(2×1)-reconstructed Si(100) surface with each dimer atom capped by one H, surface Si atom (bonded to 3 Si, and to Sb of the adsorbate; level with the adsorbate-free surface's top heavy atom) beside the adsorbed product of the step Si-H* + Sb(OEt)3 → Si-Sb(OEt)2* + EtOH, adsorbed at an areal density of 0.85/nm² by r2SCAN+rVV10 (remark: the product may have lower forms) => smallest bond length d(Si–Si) 2.35 Å, Si-Si bond length (max) 2.41 Å, silicon–antimony bond distance to the adsorbate 2.62 Å
interfacial Mo replacing Ni in the CSL-matched interface of bcc Ta(110) with NiAl(110), areal solute density 1/0.70 nm⁻², commensurate 2:3 surface cells, θ = 0°, ε(Ta) = 0.1%, 0.1% by RPBE (remark: not checked against measurements; an idealized interface, with no sites tried inside the Ta) => impurity segregation energy at the most favourable site with respect to a substitutional lattice site in bulk NiAl (negative = exothermic) -0.57 eV
F⁻-mediated oxidation of the Si-H linkage of cluster Si(GeH3)3-H (SiGe model) by H2O2 in H2O, stepwise oxidation mechanism, with 3 additional explicit waters, etchant as a preformed complex at 1 M by ωB97M-V/C-PCM//B3LYP-D4 (remark: this method missed its lab check) => Gibbs free energy of association of the separated reactants into the reactant complex at 25 °C 41.8 kJ mol⁻¹, free energy of the Si–F bond-forming transition state TS1 relative to the isolated reactants at 25 °C 54.3 kJ mol⁻¹, G_rel of the intermediate (adduct, 25 °C, separated reactants as reference) 40.8 kJ mol⁻¹, second transition-state free energy at 25 °C for oxygen–hydrogen bond formation with hydrogen transfer and cleavage of the Si–H and O–O bonds, referenced to infinitely separated reactants 131.2 kJ mol⁻¹, ΔG of the product complex vs. separated reactants (25 °C) -382.6 kJ mol⁻¹
Ga-Zn-O in the amorphous phase (Ga:Zn at. ratio 1:1), Ga atom (bonded to 4 O; 3.84 Å from the defect) at interstitial H (charge -1; as H on metal; nearest metals Zn at 1.6 Å, Zn at 1.8 Å, Ga at 2.9 Å, Zn at 3.2 Å and Zn at 3.3 Å) by HSE06 on r2SCAN geometries (remark: such values missed their lab check; a learned potential made the glass; usually not the lowest form at this charge) => ⁷¹Ga C_Q -25.9 MHz
Au (Fm-3m), B trapped at a vacancy, B next to 5 Au, including the vacancy's formation, B taken from B2H6 with release of H2 by DFT-r2SCAN (remark: not checked against measurements) => solution energy without ZPE correction 2.28 eV, ZPE-corrected solution energy 1.92 eV
reconstructed bare β-Si3N4(0001), one impact of a neutral 25 eV N atom, impinging along the normal, 0.1 Å from the highest Si atom, its line 0.10 Å from an Si 0.6 Å down from the top and 1.66 Å from an N at the top, 0 K slab, depth counted downward from the host's highest atom, negative above it by r2SCAN molecular dynamics (remark: one trajectory, not a mean) => nearest-neighbor distance of the projectile at t = 26.6 fs 2.02 Å, nearest-neighbor distance of the projectile at t = 36.4 fs 2.35 Å, nearest-neighbor distance of the projectile at t = 45.6 fs 2.91 Å
amorphous multicomponent oxide with In, Ga and Zn cations in a mole ratio of 3:1:1, In atom (bonded to 5 O; 3.76 Å from the defect) at an O vacancy (charge +2; the missing O was bonded to 2 In and 1 Ga; nearest metals Ga at 2.1 Å, In at 2.2 Å, In at 2.3 Å, In at 3.2 Å and Zn at 3.3 Å) by DFT-r2SCAN (remark: such values missed their lab check, which had only other elements; a learned potential made the glass; includes a lasting rearrangement of the glass) => ¹¹⁵In NMR quadrupolar coupling parameter C_Q -295 MHz, EFG asymmetry parameter η 0.39
amorphous multicomponent oxide with In, Ga and Zn cations in a mole ratio of 2:3:1, Zn atom (bonded to 4 O; 3.38 Å from the defect) at an O vacancy holding one H (charge -1; as H on metal; the missing O was bonded to 2 In and 2 Ga; nearest metals In at 1.6 Å, In at 2.1 Å, Ga at 2.2 Å, Ga at 2.3 Å and Zn at 3.4 Å) by HSE06 on r2SCAN geometries (remark: such values missed their lab check; a learned potential made the glass; metals trap two of the electrons, and in HSE06 such forms are almost never as stable as charge +1) => ⁶⁷Zn quadrupolar coupling constant C_Q 25.5 MHz
bond-breaking step RuF5* → RuF4* + fluorine adatom on ruthenium (0001) with a preadsorbed CH3 density of 5.9 nm⁻², simulation cell of 1.02 nm² in the surface plane by harmonic transition-state theory on r2SCAN+rVV10//rev-vdW-DF2 (remark: the same calculation in rev-vdW-DF2 missed its lab check on clean surfaces' barriers; may be too fast, as any rise to the separated fragments isn't counted) => log10 k_fwd (s⁻¹) at 200 °C 4.2, log10 k_fwd (s⁻¹) at 300 °C 5.8, log10 k_fwd (s⁻¹) at 400 °C 6.9, common logarithm of the reaction probability per surface collision from the gas phase at 300 °C, layer blocking not included 0.0
monoclinic gallium(III) oxide, Si on the Ga site paired with Fe on the Ga site, charge +1, spin 5/2, on the Ga site with 4 O at a mean 1.84 Å and the Ga site with 6 O at a mean 2.00 Å, about Cs symmetry, nucleus: Si with 4 O at 1.65 Å, part of the defect, 3.29 Å from the atom with the most spin by PBEsol on HSE06 geometries => net spin within the atom's Voronoi cell 0.005 electrons
near-interface Si dangling bond with three O back-bonds at SiO2/Si(001), 3.1 Å into the amorphous SiO2 from interface 1, total charge 0, reaction: Si-Cl + H2O → Si-OH + HCl by HISS (remark: one path at one site in one model; the top is that of the reactants' approach, before the bond breaks; not checked against measurements) => energy of the transition state with respect to a lone neutral passivated site and a free H2O molecule 0.69 eV
amorphous In-Zn oxide (In:Zn = 1:5), In atom (bonded to 4 O and 1 H; to 5 O without the defect; 1.89 Å from the defect) at an O vacancy with one H 2.6 Å away (charge +1; as H on metal; the missing O was bonded to 1 In and 3 Zn; the metals nearest to the vacant site are Zn at 2.4 Å, Zn at 2.6 Å, Zn at 2.7 Å, In at 2.9 Å and Zn at 3.1 Å) by HSE06 on r2SCAN geometries (remark: such values missed their lab check, which had only other elements; a learned potential made the glass; includes a lasting rearrangement of the glass) => ¹¹⁵In NMR quadrupolar coupling parameter C_Q 211 MHz
SiH2I adsorbed on a Co/Si-terminated CoSi(100) slab already carrying 3.2 Me-amd per nm², 1.56 nm² cell, Me-amd: N,N'-dimethylacetamidinate by r2SCAN+rVV10//rev-vdW-DF2 (remark: the same calculation in rev-vdW-DF2 missed its lab check on clean surfaces; the layer has a lower arrangement that the search missed; the slab's lower magnetic state isn't used) => E_form (ref. SiH4(g), HI(g), H2(g)) -1.72 eV
alpha-cristobalite SiO2 (101) surface carrying 4.9 × 10¹⁴ single silanols/cm², band of the O-H stretch of weakly hydrogen-bonded OH bonded to Si (the higher in wavenumber of 2 such; 2 modes per cell) at the reacting site before the step O-H* + Si(nPr)Cl3 → O-SiCl3* + C3H8, lateral cell size 1.6 nm² by DFT-PBEsol => mean bond distance of the stretching bonds 0.979 Å
C on Si's site near the interface of nitrided SiO2 on the polar faces of 4H-SiC, 0.9 Å into the amorphous SiO2 from interface 2, the C face, (000-1), of 4H-SiC against nitrided SiO2, at a site bonded to 1 C + 3 O, Fermi level at the VBM of 4H-SiC, against graphite and Si by DFT-HSE06 (remark: one site in one model; includes a wider rearrangement of the stack; not checked against measurements) => defect formation energy in charge state 0 4.93 eV
amorphous GeSe, reaction Ge-Ge + H2 → Ge-H + H-Ge of one molecule with one Ge-Ge bond, at one 2.52 Å bond picked as typical, with the attacked Ge bonded to 4 Ge, and the leaving Ge to 2 Se and 2 Ge at angles of 85°, 114° and 120° to the bond by r2SCAN+rVV10 (remark: a learned potential made the glass) => ZPE(pre-reaction complex) − ZPE(free molecule) − ZPE(empty glass) 0.10 eV
gas-phase reaction Ni(CH2CHCH2)2 + HI → Ni(CH2CHCH2)I + CH3CHCH2 by ωB97X-D3(BJ) => H-C distance (new bond, second product) 1.10 Å, Mayer's bond order for the new hydrogen-carbon bond in the second-listed product 0.96
clean Si(001)-(2×1) surface with one As substituted just below the reaction site, reaction SiH2Cl2(g) → SiHCl2* + H* (dissociative adsorption) at the two atoms of one dimer (bare Si and bare Si), 2.36 nm² slab cell by HSE06-D3(BJ)//r2SCAN+rVV10 (remark: not checked against measurements; its electronic state is in doubt) => adsorption energy before reaction (negative if bound) -0.69 eV
reaction Ni(iPr-dad)2* → Ni(CH3CH(CH3)NCHCHNC(CH3)CH3)(iPr-dad)* + H* on Al/Ni-terminated NiAl(110) precovered with 1.8 CH3CH(CH2)CH3 per nm², 1.64 nm² cell, iPr-dad: 1,4-diisopropyl-1,4-diazabutadiene by optB88-vdW//rev-vdW-DF2 (remark: the same calculation in rev-vdW-DF2 missed its lab check on clean surfaces' barriers; any barrier to entering the layer is left out) => transition-state energy referenced to the vapor-phase reactant -0.82 eV
amorphous multicomponent oxide with In, Ga and Zn cations in a mole ratio of 5:1:3, O atom (bonded to 3 In and 1 Zn; 3.13 Å from the defect) at an O vacancy with one H 2.5 Å away (charge -1; as H on metal; the missing O was bonded to 2 In, 1 Ga and 1 Zn; the metals nearest to the vacant site are In at 1.8 Å, In at 1.9 Å, In at 2.7 Å, In at 3.3 Å and Ga at 3.6 Å) by HSE06 on r2SCAN geometries (remark: such values missed their lab check; a learned potential made the glass; it may ionize in a larger cell; metals trap two of the electrons, and in HSE06 such forms are almost never as stable as charge +1) => ¹⁷O C_Q 2.29 MHz
rutile GeO2 (P42/mnm), vacancy of O next to a vacancy of O, charge +1, spin 1/2, about C2h symmetry, nucleus: O with 3 Ge at 1.85 to 1.95 Å, 3.42 Å from the atom with the most spin, mean of 4 alike by r2SCAN on HSE06 geometries => eQV_zz/h at the ¹⁷O nucleus 7.26 MHz, net spin within the atom's Voronoi cell 0.003 electrons
amorphous In-Ga-Zn oxide (In:Ga:Zn = 1:4:1), O atom (bonded to 1 In and 2 Ga at 1.84 to 2.28 Å), defect-free, quenched sample 4 by HSE06 on r2SCAN geometries (remark: such values missed their lab check; a learned potential made the glass) => ¹⁷O C_Q 5.37 MHz
As–As bonded As dangling bond with two further Ga back-bonds, close to the Al2O3-on-As-terminated GaAs(001) interface, 1.2 Å into the GaAs from interface 1, the upper As-terminated (001) face of GaAs against Al2O3, total charge 0, reaction: As• + H2O → As-OH + H by RPBE (remark: one path at one site in one model; the released atom ends up bonded, not free; not checked against measurements) => ETS − EIS 0.82 eV, reverse activation energy 0.93 eV, reaction energy ΔEr (EFS − EIS) -0.11 eV
amorphous Al2SiO5, reaction Al-O + NH3 → Al-NH2 + H-O of one molecule with one Al-O bond, at one 1.7 Å bond picked for a low transition state, with the attacked Al bonded to 4 O, and the leaving O to 2 Al at an angle of 126° to the bond by rev-vdW-DF2 on r2SCAN+rVV10 geometries (remark: barely checked against measurements; a learned potential made the glass; other bonds change too; probably about 0.2 eV too low, to judge by coupled cluster on molecules; the search is unsure in glasses with a metal; includes the molecule's move from another atom, where it may react more easily; the attacked bond doesn't fully break) => transition-state energy above the molecule's lowest state beside the bond 0.77 eV
α-aluminum oxide (R-3c), H at an interstitial site paired with Mg on the Al site, total magnetization (μB): 0 for q = 0, 1 for q = -1, metastable minimum for q = 0 by HISS (remark: one charge is never the lowest (negative U); this method missed its lab check) => trap level Et − Ev (0/-) 7.08 eV, trap depth Ec − Et (0/-) 2.36 eV
ordered inverse spinel zinc orthostannate (P4_122), Ni on the Sn site by DFT-HSE06 => d_min(Ni–O), q = -2 2.05 Å, Ni off-site displacement, q = -2 0.00 Å
the transition state of the gas-phase silylation SiBr4 + SiH2Cl2 → SiHCl2SiBr3 + HBr, singlet path by ωB97X-D3(BJ) => abs(ν_imag) 958 cm^-1, length of the extra bromine-silicon bond connecting the two reaction partners 3.55 Å, Mayer bond order of the additional Br–Si bond between the two reactants 0.12, length of the extra silicon-hydrogen bond connecting the two reaction partners 1.67 Å, Mayer bond order of the additional Si–H bond between the two reactants 0.32, total Hirshfeld charge of the reactant 1 fragment -0.13 e
clean Co(0001) surface, C atom (bonded to 3 H and C) of intact adsorbed BuOH, adsorbed at an areal density of 1.19/nm² by r2SCAN ΔSCF on r2SCAN+rVV10 geometries (remark: not checked against measurements) => initial-state part of the C 1s shift (relative to C bonded to 3 H and C in gaseous BuOH, after adding the adsorbate-free surface's work function) 1.19 eV
bare Ge(111)-(2×2) surface with adatoms, reaction Si3H8(g) → Si3H7* + H* (dissociative adsorption; Si3H7 goes to the Ge rest atom and H to the Ge adatom) at an adatom and the nearest rest atom (bare Ge and bare Ge), 1.66 nm² slab cell by HSE06-D3(BJ)//r2SCAN+rVV10 (remark: not checked against measurements) => adsorption energy before reaction (negative if bound) -0.71 eV, reaction energy from separated reactants to product -1.58 eV
rhombohedral LAO (R-3c), Cu on the Al site, total magnetic moment 2 μB for q = 0 and 1 μB for q = -1 by DFT-r2SCAN => mass-weighted atomic displacement between the relaxed 0 and -1 charge states 2.10 amu^½ Å, maximum displacement of any atom between the q = 0 and q = -1 geometries 0.11 Å
interstitial boron just below the tungsten (100) surface, B in its lowest-energy position at 2.15–4.3 Å depth, 1.2 atoms nm⁻² by r2SCAN+rVV10 on rescaled rev-vdW-DF2 geometries (remark: the same calculation in rev-vdW-DF2 missed its lab check on pure metals) => E_abs(B) vs. BH3(g) − 3/2 H2(g) (exothermic if < 0) 0.91 eV, energy relative to the B adatom 3.36 eV
GeCl4 + SiF4 → GeCl3F + SiClF3 (gas-phase ligand exchange) by transition-state theory with Eckart tunneling on r2SCAN-D4//ωB97X-D3(BJ) (remark: not checked against measurements) => log10 of the high-pressure-limit rate constant (cm³ molecule⁻¹ s⁻¹) at 100 °C -36.6, log10 of the high-pressure-limit rate constant (cm³ molecule⁻¹ s⁻¹) at 200 °C -31.8, log10 of the high-pressure-limit rate constant (cm³ molecule⁻¹ s⁻¹) at 300 °C -28.7, log10 of the high-pressure-limit rate constant (cm³ molecule⁻¹ s⁻¹) at 400 °C -26.4